Computed values

At the r2SCAN+U level, Tl2CoMnO6 [R3] shows an electrons' distance to the next band at their edge of 1.62 eV, a holes' least distance to the next band, among the states near their edge of 0.00 eV, a hole mass in the lightest direction of 1.31 mₑ, a hole mass in the heaviest direction of 1.62 mₑ, a distance from the holes' edge to the other spin's of 0.09 eV and a holes' distance to the next band at their edge of 0.27 eV.

According to r2SCAN meta-GGA, Cd2Hf(CN2)N2 [P-3m1] has an electrons' distance to the next band at their edge of 1.99 eV, a holes' least distance to the next band, among the states near their edge of 0.00 eV, a hole mass in the lightest direction of 0.52 mₑ, a hole mass in the heaviest direction of 28.52 mₑ, a distance from the holes' edge to the other spin's of 0.00 eV and a holes' distance to the next band at their edge of 0.00 eV.

At the r2SCAN meta-GGA level, Ag2ZnSiO4 [P21] shows an electrons' distance to the next band at their edge of 3.22 eV, a holes' least distance to the next band, among the states near their edge of 0.00 eV, a hole mass in the lightest direction of 2.06 mₑ, a hole mass in the heaviest direction of 45.85 mₑ, a distance from the holes' edge to the other spin's of 0.00 eV and a holes' distance to the next band at their edge of 0.06 eV.

At the r2SCAN meta-GGA level, NH4GaSiO4 [Pna21] shows an electrons' distance to the next band at their edge of 2.11 eV, a holes' least distance to the next band, among the states near their edge of 0.00 eV, a hole mass in the lightest direction of 11.55 mₑ, a hole mass in the heaviest direction of 37.84 mₑ, a distance from the holes' edge to the other spin's of 0.00 eV and a holes' distance to the next band at their edge of 0.00 eV.